DFT results

smithite (AgAsS2) by r²SCAN+rVV10 -> shear elastic modulus 15 GPa, modulus of elasticity in tension 40 GPa
La7LuInAl7O24 in P1 by DFT (r2SCAN) -> incompressibility 193 GPa
tetragonal MgCdS2 in P-4m2, Tl dopant on a Cd site (TlCd) by r²SCAN, against HSE06's band edges -> donor energy level below the bottom of the conduction band 1.06 eV, acceptor level above the VBM 2.47 eV, trap depth of the deepest defect level, relative to the nearest band edge 1.06 eV
cubic SrLa2O4 in Fd-3m by a search for surface states (r²SCAN) -> theoretical band gap narrowing due to unoccupied surface states 0.52 eV, theoretical extension of filled surface states into the gap from the valence band edge 0.50 eV, theoretical energy range of the band gap covered by surface states 1.03 eV
monoclinic Lu8Y7MoO18(O2)7(120) slab in Cm by DFT (r2SCAN) (remark: may be polar) -> E_surf 0.9 J/m^2
Mg14FeSnSi8O32 in P-1 by r²SCAN+U -> crystallographic density D_x 3.48 g/cm3, ΔE vs. competing phases 49 meV per atom
MgCd3Te4 in P-43m by DFT (r2SCAN) -> ΔH_f -0.7 eV per atom
monoclinic MgIrO4 in P2/c by hybrid DFT (HSE06) -> maximum magnetic moment on an individual atom 1.00 μB, net magnetization 0.00 T, energy change from FM to the most stable non-FM ordering -69 meV per magnetic atom
rhombohedral Sc6WO12 in R-3 by r²SCAN+rVV10 -> incompressibility 185 GPa
tetragonal Ba4AgGa5Se12 in P-4 by hybrid DFT (HSE06) -> ΔH_f -1.3 eV per atom
rhombohedral Ba4Nb2WO12 in R3m by a search for surface states (r²SCAN) (remark: a learned potential puts a cut that couldn't be used 0.38 J/m² lower) -> theoretical band gap narrowing due to unoccupied surface states 0.00 eV, theoretical extension of filled surface states into the gap from the valence band edge 0.15 eV, theoretical energy range of the band gap covered by surface states 0.15 eV
tetragonal HfZrO4 in P-4m2 by DD-RSH-CAM with spin-orbit coupling -> theoretical minimum direct energy gap less the fundamental gap with the dielectric-dependent range-separated hybrid DD-RSH-CAM 0.08 eV
wurtzite-derived Mg2PN3, Zr dopant on a P site (ZrP) by r²SCAN, against HSE06's band edges -> acceptor level above the VBM 0.76 eV, trap depth of the deepest defect level, relative to the nearest band edge 0.76 eV
BaSnF6 in R-3 by hybrid DFT (HSE06) -> theoretical bandgap energy 7.9 eV
hexagonal KPd2Hg3 in P6/mmm by DFT (r2SCAN) -> volume 24 A^3/atom
rhombohedral Ba2BiSbO6 by DFT (r2SCAN) -> ΔH_f -2.2 eV per atom
tetragonal CuBe4Cd3Sn8P16 in I-4 by DFT (r2SCAN) -> incompressibility 73 GPa
orthorhombic Hf24VGe15 in Imm2 by DFT (r2SCAN) -> ΔH_f -0.7 eV per atom
rhombohedral MgHgSeS in R3m, Zn interstitial defect (Zn_i) by r²SCAN+rVV10 -> change in the cell's net magnetic moment due to a single zinc interstitial 0.00 μB
monoclinic BaMn2Fe4O11(113) slab in Cc by r²SCAN+U (remark: may be polar) -> E_surf 1.4 J/m^2
Zr2Be2Zn in Cmmm, (001) surface, slab: large by the study of adsorption in BEEF-vdW (on RPBE's structures) -> standard deviation of the hydrogen adsorption energy over the BEEF-vdW ensemble 0.09 eV
monoclinic Ag2CdSiTeSe3(111) slab in Cm by r²SCAN+rVV10 -> E_surf 0.4 J/m^2
La5Au3 in P63/mcm by DFT (r2SCAN) -> ΔH_f -0.7 eV per atom
orthorhombic LiIrB in Fddd by DFT (r2SCAN) -> crystallographic density D_x 9.49 g/cm3, ΔE vs. competing phases -151 meV per atom, cohesive energy (E_coh) 5.54 eV per atom, N(E_F) 0.09 per eV per atom